compound  space group  functional  density [g/cm³]  cohesive energy [eV/atom]  states at Fermi level [per eV per atom]
rhombohedral Mn$_3$PtBe  R3m  r2SCAN  9.38  4.17  0.31